Al2CS (P-4m2)
functional: Hartree-Fock
theoretical largest Eg near the Fermi energy: 7.185 eV
theoretical occupied-unoccupied gap: 7.185 eV

(0 0 1) CsAgS3 surface (C2/c), 10.3 Å thin film
functional: PBEsol
electron affinity (EA): 3.16 eV

(1 0 0) Sc4FeRh3 surface (I4/mmm), 8.9 Å thin film
functional: HSE06
magnetic moment: 0.16 μB/atom

(0 1 0) Sc2Se3 surface (Fddd), 8.0 Å thin film
functional: HSE06
theoretical Eg (direct): 1.783 eV
experiment: bulk Sc2Se3 (Fddd): band gap = 2.13 eV

Rb3KC4O4 (Amm2)
functional: PBEsol
theoretical band gap: 2.28 eV

LaCu2Sb2 (Cmme), Cd substituting for Sb (4-fold site), 1 in 12
functional: PBEsol
substitution energy: 0.01 eV

Na2Li2HfO4 (C2/m), (001) surface, 18.4 Å film
functional: vdW-DF2
theoretical band gap: 3.22 eV

OsRuP4 (P2/m), Co atom occupying a Ru lattice site (Co_Ru), 1/8 substitution
functional: LDA
remark: doubtful: the moment doesn't fit the electron count, so bands are partly filled on this k-mesh
M_tot per cell: 0.895 μ_B
largest local magnetic moment (spin contribution): 0.493 μ_B

(1 0 0) Hf2CrSi2 surface (P4/mbm), 16.0 Å thin film
functional: r2SCAN
magnetic moment: 0.45 μB/atom

(1 0 0) BZrN2Cl surface (I-4m2), 3.9 Å thin film
functional: HSE06@PBE
theoretical band gap: 4.10 eV

Y5P4S, (100)-oriented slab, ~9 Å thick ({310} of the parent cubic lattice), outermost Y replaced by In
functional: PBEsol
theoretical band gap: 0.00 eV

TaRhCoZn (I-4m2), neutral Co-on-Rh antisite (Co_Rh), vs. pure elements, 32 atoms/cell
functional: r2SCAN+rVV10
formation energy E_f: 0.98 eV